Calculated properties

reduced-density amorphous InGaZnO4 (ρ = 5.53 g cm⁻³), O atom (of a hydroxyl; neighbours In at 2.19 Å (which has 6 O), In at 2.20 Å (6 O), Zn at 2.27 Å (4 O); H at 0.981 Å; 0.98 Å from the defect) at interstitial H (charge +1; as a hydroxyl; nearest metals In at 2.6 Å, In at 2.6 Å, Zn at 2.8 Å, Ga at 3.0 Å and Ga at 3.0 Å) / r²SCAN (remark: such values missed their lab check; a learned potential made the glass) / ¹⁷O quadrupolar coupling constant C_Q: -5.54 MHz / quadrupole asymmetry parameter η: 0.49